Simulation summary

Within HSE06 hybrid DFT, Hf(Al) in AlN (net magnetization 1 μB (q = 0), 2 μB (q = -1)) (remark: the spin is unsure) is found to have a mass-weighted displacement ΔQ between the charge states (0/-1) of 2.23 amu^½ Å and a largest displacement of an atom between the charge states (0/-1) of 0.13 Å.